First-principles data

crystal, space group, case, theory, result, measured
MnTiO2F2, Pmmm, -, r2SCAN+U, rigidity modulus 57 GPa; Young modulus 150 GPa, -
LiSrP, P63/mmc, -, LAK, net magnetic moment μ 0.00 μB per atom, -
BaV2H5O, I41md, -, r2SCAN, density 4.29 g/cm^3; E_coh 3.69 eV per atom, -
BaCoF6, R-3m, -, r2SCAN+U, net magnetic moment μ 0.00 μB per atom, -
Cs7Na5Se4, F-43m, -, PBE, density 2.24 g/cm^3; energy relative to competing phases 148 meV per atom; E_coh 1.99 eV per atom, -
CaNb2N2, R-3m, compare: mixture, LDA against the same mixture, energy above the competing phase assemblage in the local-density approximation 45 meV per atom, -
RhAsS, P213, -, r2SCAN, atomic volume 16.3 Å³ per atom, -
PbPdPtO6, R3, -, r2SCAN+rVV10, net magnetic moment μ 0.00 μB per atom, -
Li3Sr2MnN4, C2/c, -, r2SCAN, density 4.14 g/cm^3; energy relative to competing phases -33 meV per atom; E_coh 3.86 eV per atom, -
Si2I3Br2, P-1, -, HSE06, "theoretical smallest direct band-gap energy E_g,dir 3.25 eV", -
Na4ScO2F3, P63mc, -, HSE06, theoretical electronic band gap 6.05 eV, -
La4O5Se, C2/m, -, PBE, net magnetic moment μ 0.00 μB per atom, -
CoF4, I-43m, -, r2SCAN, E_form -1.76 eV per atom, -
AgCoF5, P2/m, -, r2SCAN+U, density 4.42 g/cm^3; energy relative to competing phases 22 meV per atom, -
PbF3, P42/mcm, -, r2SCAN, E_form -2.30 eV per atom, -
KCrF3, Pnma, -, r2SCAN+rVV10, "theoretical smallest direct band-gap energy E_g,dir 1.46 eV", -
Na2MnN, P4/nmm, -, "the learned potential PET-OMATPES, at its own relaxed structure and not DFT's", mean atomic volume of the MLFF-optimized structure 22.77 Å³ per atom; MLFF-predicted E_form after MLFF relaxation -0.181 eV per atom; ΔE_MLIP vs. competing phases (all phases MLIP-relaxed) 116 meV per atom, -
ScTiGe, I4/mmm, no spin, r2SCAN, atomic volume 18.5 Å³ per atom, -
Ag2PdCl6, P-31m, -, r2SCAN, net magnetic moment μ 0.00 μB per atom, -
BiRuTcO6, P-31c, -, r2SCAN, atomic volume 12.9 Å³ per atom, -
Cs3As2Cl9, R3m, -, r2SCAN+rVV10, density 3.51 g/cm^3; energy relative to competing phases 10 meV per atom; E_coh 3.04 eV per atom, -
USbAs, P4/nmm, -, r2SCAN, theoretical electronic band gap 0.00 eV, -
ZnAl2SiP4, Pc, -, HSE06, theoretical electronic band gap 2.15 eV, -
Li3Fe2O5, C2/m, -, r2SCAN+U, net magnetic moment μ 0.10 μB per atom, -
Cs3Au3As2, R-3m, -, evGW0, theoretical electronic band gap 2.24 eV, -
CrSbS8, P1, -, PBE, density 2.19 g/cm^3; energy relative to competing phases 32 meV per atom; E_coh 3.37 eV per atom, -
K3SbS3, R3c, -, r2SCAN, density 2.63 g/cm^3; energy relative to competing phases 21 meV per atom; E_coh 3.14 eV per atom, -
12R-BaFeO3, -, -, r2SCAN+U, E_form -2.20 eV per atom, -
Sr(IO3)2, P3, -, HSE06+D3, E_form -1.02 eV per atom, "Sr(IO3)2 (P-1): formation enthalpy = -1019 kJ/mol, or -1.173 eV/atom (298 K)"
Cs2AgMgF6, P4/mmm, "u: 5.5, double counting: following, kelvin: 600", "PBEsol+DMFT at 600 K with U = 5.5 eV, paramagnetic", paramagnetic DMFT band gap 1.5 eV; largest screened local moment along one axis from paramagnetic DMFT 0.8 μ_B; largest equal-time local moment ⟨m_z²⟩^(1/2) from dynamical mean-field theory (DMFT) 0.93 μ_B, -
tetragonal Mg2TiO4, -, -, DD-r2SCANH, theoretical electronic band gap 6.45 eV, -
K2NiBr6, Fm-3m, -, r2SCAN+rVV10, density 4.02 g/cm^3; E_coh 2.69 eV per atom, -